At the DFT (PBEsol) level, diffusion of the pair of substitutional Si and a vacancy on Al sites along the Σ3 (112)[1-10] symmetric tilt grain boundary in CsCl-type RhAl (remark: not checked against measurements) shows a segregation energy from the same defect in bulk RhAl (negative if bound) of -0.01 eV.